Computed values

* HfZrO4 (HZO) (P21), Cu at an interstitial site, chemically ordered alloy: DD-RSH-CAM (remark: a lower state may be missing; the carriers may be the host's own; this method missed its lab check on levels) zero phonon line (hole capture at charge +1) 3.54 eV, relaxation energy (hole capture at charge +1) 1.40 eV, mean phonon energy (hole capture at charge +1) 63 meV, lower bound on the Huang Rhys factor (hole capture at charge +1) 22.3, classical barrier to nonradiative capture (hole capture at charge +1) 0.82 eV, emission peak if radiative (hole capture at charge +1) 2.14 eV
* ZrO2 (P42/nmc), interstitial C: r2SCAN with HSE06 band edges (remark: a lower state may be missing) zero phonon line (hole capture at charge 0) 3.67 eV, relaxation energy (hole capture at charge 0) 1.45 eV, emission width at 300 K (hole capture at charge 0) 0.75 eV
* 4H-silicon carbide, W on the Si site, site 2a, first coordination shell 4 × C, average site–C distance 1.88 Å: DD-RSH-CAM zero phonon line (hole capture at charge 0) 1.74 eV, relaxation energy (hole capture at charge 0) 0.34 eV, mean phonon energy (hole capture at charge 0) 91 meV, lower bound on the Huang Rhys factor (hole capture at charge 0) 3.8, classical barrier to nonradiative capture (hole capture at charge 0) 1.43 eV, emission peak if radiative (hole capture at charge 0) 1.40 eV